crystal, space group, functional, undoped conductivity over relaxation time (900 K) [×10¹⁸ per Ω m s]
α-tungstia, P4/nmm, HSE06 + SOC, 0.00059